{"compound": "N5Sc4Ti", "space_group": "I4/mmm", "method": "r²SCAN+rVV10", "elongation of the crystal's equilibrium form": 1.01, "particle flatness (Wulff model)": 1, "weighted surface energy of the Wulff shape [J/m^2]": 1.57, "formation energy of a 5-nanometer particle [eV atom⁻¹]": -2.042, "Wulff shape sphericity Ψ": 0.81}
{"compound": "Ni6Sc12Te", "space_group": "Im-3", "method": "r²SCAN+rVV10", "elongation of the crystal's equilibrium form": 1, "particle flatness (Wulff model)": 1, "weighted surface energy of the Wulff shape [J/m^2]": 1.39, "formation energy of a 5-nanometer particle [eV atom⁻¹]": -0.224, "Wulff shape sphericity Ψ": 0.95, "contribution of {100} to the surface area of the equilibrium crystal shape (ECS) [%]": 0.0}
{"compound": "Sc5ZrN6", "space_group": "C2/m", "method": "r²SCAN", "elongation of the crystal's equilibrium form": 1, "particle flatness (Wulff model)": 1, "weighted surface energy of the Wulff shape [J/m^2]": 1.429, "formation energy of a 5-nanometer particle [eV atom⁻¹]": -2.028, "Wulff shape sphericity Ψ": 0.81}
{"compound": "GaO2Sn", "space_group": "R-3m", "method": "r²SCAN", "remark": "with most of the surface rearranged", "elongation of the crystal's equilibrium form": 1, "particle flatness (Wulff model)": 1.151, "percentage of total facet area from the dominant form in the equilibrium morphology [%]": 65, "weighted surface energy of the Wulff shape [J/m^2]": 0.45, "formation energy of a 5-nanometer particle [eV atom⁻¹]": -1.472, "Wulff shape sphericity Ψ": 0.88}
{"compound": "La4Ru", "space_group": "I4_1/amd", "method": "r²SCAN+rVV10", "elongation of the crystal's equilibrium form": 1, "particle flatness (Wulff model)": 1.262, "weighted surface energy of the Wulff shape [J/m^2]": 0.85, "formation energy of a 5-nanometer particle [eV atom⁻¹]": 0.022, "Wulff shape sphericity Ψ": 0.91}
{"compound": "CaHg2Te4Zn", "space_group": "I-4", "method": "r²SCAN+rVV10", "remark": "with most of the surface rearranged", "elongation of the crystal's equilibrium form": 1, "particle flatness (Wulff model)": 1.02, "percentage of total facet area from the dominant form in the equilibrium morphology [%]": 58, "weighted surface energy of the Wulff shape [J/m^2]": 0.29, "formation energy of a 5-nanometer particle [eV atom⁻¹]": -0.485, "Wulff shape sphericity Ψ": 0.92}
{"compound": "AlAu2Hf", "space_group": "Fm-3m", "method": "r²SCAN", "elongation of the crystal's equilibrium form": 1, "particle flatness (Wulff model)": 1, "weighted surface energy of the Wulff shape [J/m^2]": 1.26, "formation energy of a 5-nanometer particle [eV atom⁻¹]": -0.349, "Wulff shape sphericity Ψ": 0.96}
{"compound": "Cu2HgSe2SnTe2", "space_group": "C2", "method": "r²SCAN+rVV10", "elongation of the crystal's equilibrium form": 1.02, "particle flatness (Wulff model)": 1.113, "weighted surface energy of the Wulff shape [J/m^2]": 0.47, "formation energy of a 5-nanometer particle [eV atom⁻¹]": -0.135, "Wulff shape sphericity Ψ": 0.95}